Simulation summary

compound & space group & functional & remark & result \\
\hline
calcium ruthenium germanide (Ca3Ru2Ge4) & No. 12 & r2SCAN meta-GGA & - & Ru 4d orbital occupancy per atom 7.6; band center ε_4d − E_F of occupied Ru states -2.28 eV; Ge 4s orbital occupancy per atom 1.5; band center ε_4s − E_F of occupied Ge states -8.71 eV; Ge 4p orbital occupancy per atom 3.1; band center ε_4p − E_F of occupied Ge states -2.83 eV \\
Na2SrCdAs2 & Pmc21 & r2SCAN+rVV10 shifted to the HSE06 gap & - & refractive index n along [100] at λ = 589 nm 3.72; refractive index at 589 nm for light polarized along b 3.52; index of refraction along c at a wavelength of 589 nm 3.49 \\
IrTe2S6 & No. 12 & r2SCAN+rVV10 & - & Ir-5d N(E_F) per eV per Ir atom 0.28; Te-5s N(E_F) per eV per Te atom 0.085; Te-5p N(E_F) per eV per Te atom 0.050; S-3p N(E_F) per eV per S atom 0.20 \\
intermetallic CaMgPtGa & No. 38 & r2SCAN meta-GGA & - & Fermi-level density of states 0.38 per eV per atom \\
intermetallic La3Mg7Ag2 & No. 166 & r2SCAN meta-GGA & - & La-5d N(E_F) per eV per La atom 1.74; La-4f N(E_F) per eV per La atom 0.15; Ag-4d N(E_F) per eV per Ag atom 0.035 \\
VSi2O6 & No. 15 & r2SCAN+U & - & 300 K effective density of valence-band states N_V 7.3e+20 per cm³; valence-band separation E_v1 − E_v2 within the VBM spin channel 0.00 eV; energy separation between the spin-up and spin-down valence-band maxima 1.57 eV \\
intermetallic Pd6AuZn3 & No. 11 & r2SCAN meta-GGA & - & Fermi-level density of states 0.28 per eV per atom \\
EuCaPBr & No. 160 & HSE06 hybrid DFT & - & calculated band gap 1.2 eV \\
lanthanum nickel tin antimonide (LaNi2SnSb) & No. 129 & r2SCAN meta-GGA & - & d_NN(Ni–Sb) 2.52 Å; d_NN(Ni–Sn) 2.58 Å; d_NN(La–Ni) 3.31 Å \\
intermetallic Sr3Ga2Al3 & No. 194 & r2SCAN meta-GGA & - & real part of the dielectric constant at a wavelength of 633 nm 3.0; ε_2 at 633 nm 23 \\
TaGeSi & P3212 & r2SCAN meta-GGA & - & formation energy per atom -0.3 eV atom⁻¹ \\
BaRh2P4O14 & No. 2 & HSE06 hybrid DFT & - & calculated band gap 3.8 eV \\
lanthanum zirconium silicide (La2Zr3Si4) & No. 14 & r2SCAN meta-GGA & - & stiffness matrix element C44 59.7 GPa; stiffness matrix element C55 61.0 GPa; stiffness matrix element C66 76.9 GPa; stiffness matrix element C15 -6.2 GPa; stiffness matrix element C25 0.9 GPa; stiffness matrix element C35 -1.9 GPa \\
lanthanum telluride (LaTe3) & No. 63 & r2SCAN+rVV10 & - & real part of the dielectric constant at a wavelength of 633 nm -2.0; ε_2 at 633 nm 2.5 \\
rubidium cerium actinium oxide (Rb4CeAc3O8) & No. 166 & r2SCAN+U & - & magnitude of the Ce spin magnetic moment with spin-orbit coupling 0.93 Bohr magnetons; spin contribution to the total magnetic moment with SOC 0.99 μB per formula unit \\
intermetallic Au2InSn2 & No. 11 & r2SCAN meta-GGA & - & width of the hyperbolic region 0.00 eV; mean imaginary dielectric constant ε₂ due to interband transitions at wavelengths of 800 to 2500 nm 76 \\
AsPS3 & No. 46 & r2SCAN+SOC & - & VB spin splitting 0.00 meV; VB spin-splitting coefficient α 0.08 eV Å; spin splitting of the conduction band 0.00 meV; conduction-band spin-splitting constant α 0.10 eV Å \\
Ta3V8Mo & P3m1 & r2SCAN meta-GGA & metallic, and in good metals electrons carry most of the heat & K/μ 2.89; longitudinal acoustic velocity 5.65 km s⁻¹; transverse elastic wave velocity v_t 2.75 km s⁻¹; Debye-averaged speed of sound 3.09 km s⁻¹; Debye temperature θ_D 375 K; amorphous limit of the lattice thermal conductivity 1.0 W m⁻¹ K⁻¹ \\
plutonium antimonide (PuSb) & No. 225 & r2SCAN+rVV10 & - & imaginary part of the interband dielectric function at 3 eV 9.0; imaginary part of the interband dielectric function at 5 eV 10 \\
Sc2GeS & R-3m & r2SCAN meta-GGA & - & lightness (L*) 72; a* value -2; CIE b* 5; C* (CIELAB color) 5 \\
cesium cerium fluoride (Cs2CeF6) & No. 164 & r2SCAN meta-GGA & - & cesium electric field gradient (V_zz) -4.11 ×10²¹ V/m²; Cs quadrupolar asymmetry parameter η_Q 0.00; magnitude of the Cs quadrupole coupling constant 0.341 MHz; highest-frequency Cs NQR line 0.073 MHz; cerium electric field gradient (V_zz) 13.4 ×10²¹ V/m²; Ce quadrupolar asymmetry parameter η_Q 0.00 \\
strontium ruthenium germanide (Sr3Ru2Ge7) & No. 65 & r2SCAN meta-GGA & - & V/N 22 Å3/atom \\
wollastonite (CaSiO3) & P-1 & r2SCAN+SOC & - & VB spin splitting 0.00 meV; VB spin-splitting coefficient α 0.00 eV Å; spin splitting of the conduction band 0.00 meV; conduction-band spin-splitting constant α 0.00 eV Å \\
intermetallic LaCoZn & No. 12 & r2SCAN meta-GGA & - & bulk modulus B 55 GPa \\
Sc2MgMo & Pmmm & r2SCAN meta-GGA & - & Sc 3d orbital occupancy per atom 1.9; band center ε_3d − E_F of occupied Sc states -1.18 eV; Mo 4d orbital occupancy per atom 5.6; band center ε_4d − E_F of occupied Mo states -1.27 eV \\
calcium lutetium oxide (Ca3Lu4O9) & No. 146 & r2SCAN meta-GGA & - & in-plane electron effective mass m*_ab 0.46 m_0; electron effective mass along [001] 0.41 m_0 \\
BaLiNaGeS4 & No. 82 & r2SCAN meta-GGA & - & V/N 24 Å3/atom \\
Ni5Ge & C2/m & r2SCAN meta-GGA & - & avg. Bader charge (Ni) -0.04 e; avg. Bader charge (Ge) 0.19 e \\
intermetallic Ba3ZnGa2 & No. 65 & r2SCAN meta-GGA & - & stiffness matrix element C11 51.1 GPa; stiffness matrix element C12 6.8 GPa; stiffness matrix element C13 17.5 GPa; stiffness matrix element C22 51.8 GPa; stiffness matrix element C23 17.1 GPa; stiffness matrix element C33 40.1 GPa \\
yttrium silver telluride (YAg3Te3) & No. 148 & r2SCAN+rVV10 & - & mean Bader basin volume V_Bader of Ag 21.5 Å^3; mean Bader basin volume V_Bader of Y 16.5 Å^3; mean Bader basin volume V_Bader of Te 36.2 Å^3 \\
cesium lithium cerium sulfide (CsLiCe2S4) & No. 63 & HSE06 hybrid DFT & - & calculated E_g^dir 2.73 eV \\
intermetallic Nb2Pd9Cu & No. 123 & r2SCAN meta-GGA & - & optical absorption per unit volume of a small spherical particle in water between 400 and 700 nm 8.7 μm²/μm³; optical absorption per unit volume of a small spherical particle in water between 700 and 1350 nm 2.3 μm²/μm³ \\